DFT results

* tungsten(IV) sulfide (WS2), free-standing 2D crystal: DFT (LDA) E_vac − EF 5.58 eV
* HfTaSe2Te2, sheet: DFT-PBEsol (remark: doubtful) E_vac − EF 4.40 eV